DFT (r2SCAN) gives Nb₂InC [R3̄m] a magnetic moment per atom of 0.0 Bohr magnetons per atom. r2SCAN+rVV10 gives the CaBe₂(NH₃)₂F₆(011̄1) surface [P3̄] a surface energy of 0.4 J m⁻². DFT (r2SCAN) gives RhAuBi₂ [P3̄m1] a magnetic moment per atom of 0.0 Bohr magnetons per atom. the study of doping limits (r2SCAN+rVV10, against HSE06's band edges) gives Cd₂SeS [P2₁3] an E_F − E_V at the p-type doping limit of -0.18 eV and an n-type pinning energy below the CBM of -1.17 eV. r2SCAN+D4 predicts that Bi₃O₂S₂I [P4mm] has a magnetic moment per atom of 0.0 Bohr magnetons per atom. r2SCAN+rVV10 predicts that the (100) surface of BaH2S4 [P21] has an ionization potential (semilocal DFT) of 4.69 eV and a semilocal EA of 2.77 eV. r2SCANh gives MgCdAuI₅ [C2/m] a magnetic moment per atom of 0.0 Bohr magnetons per atom. DFT (r2SCAN) gives CsMg6(BF4)F12 [C2/m] a magnetic moment per atom of 0.0 Bohr magnetons per atom.